DFT results

## InAlPAs (P3m1, no. 156), -0.8% biaxial strain in the (0001) plane
GFN1-xTB (tight binding) results
remark: without LO-TO splitting
highest zone-center phonon: 399 cm-1